Within r2SCAN meta-GGA, an O atom (bonded to 2 Ga and 2 Zn; 2.30 Å from the defect) at an O vacancy holding one H (charge +1; as H on metal; the missing O was bonded to 1 Ga and 2 Zn; nearest metals Ga at 1.5 Å, Zn at 2.0 Å, Zn at 2.6 Å, Ga at 2.9 Å and Ga at 2.9 Å) in InGaZnO4 quenched into the amorphous state at 3 K ps⁻¹ (remark: not checked against measurements; a learned potential made the glass; includes a lasting rearrangement of the glass; without the cell's charged background, about 0.2 eV higher per unit of positive charge; with the core hole its sign may differ) is found to have an initial-state chemical shift of the O 1s binding energy from its mean in the defect-free film of 0.93 eV and an initial-state oxygen 1s core-electron binding energy minus that of the same atom without the defect of 0.21 eV.